Simulation summary

compound; symmetry; method; formation energy per atom [eV/atom]
In₆C₃TeS₂; Cm; revPBE+D3(BJ); 0.32